Simulation summary

slab model of the monoclinic Hf0.5Zr0.5O2 (011) surface (P21/c, free-standing, 8 cation layers), Hf and Zr ordered on alternate planes, bare slab biaxially strained by -3% by r2SCAN+rVV10 (remark: not checked against measurements) -> avg. cation Bader charge, cation layer no. 7 from higher-vacuum-level surface 2.62 e, avg. cation Bader charge, cation layer no. 8 from higher-vacuum-level surface 2.57 e
Pca2_1 HfO2 (101) slab in vacuum (8 cation layers), polar axis ∥ c, biaxial strain ε = -1.5%, 1 × (OH⁻ on the +P face, H⁺ on the −P face) added per 35 Å² surface cell by r2SCAN+rVV10 (remark: not checked against measurements) -> average cation Bader charge in cation layer 7 (counted from the positive polar surface) 2.65 e, average cation Bader charge in cation layer 8 (counted from the positive polar surface) 2.59 e
a free-standing (011) film of 8 cation layers cut from polar orthorhombic (Pca21) ZrO2, polar axis c, 1×2 cell, with 3 × (OH⁻ added on the positive face and H⁺ added on the negative face) per 76 Å² cell by r2SCAN+rVV10 (remark: not checked against measurements; it may have no barrier to the lower form; only metastable) -> average cation Bader charge in cation layer 7 (counted from the positive polar surface) 2.67 e, average cation Bader charge in cation layer 8 (counted from the positive polar surface) 2.62 e